HSE06 on r²SCAN geometries gives a Zn atom (bonded to 4 O; 3.89 Å from the defect) at an O vacancy holding one H (charge -1; as H on metal; the missing O was bonded to 1 Ga and 2 Zn; nearest metals Zn at 1.6 Å, Ga at 1.7 Å, Zn at 2.1 Å, Zn at 2.8 Å and Zn at 3.7 Å) in a-InGaZnO4 (low density, 5.24 g/cc) (remark: such values missed their lab check; a learned potential made the glass; it may ionize in a larger cell; metals trap two of the electrons, and in HSE06 such forms are almost never as stable as charge +1; the sign means little, as η is near 1) a ⁶⁷Zn quadrupolar coupling constant C_Q of 12.2 MHz.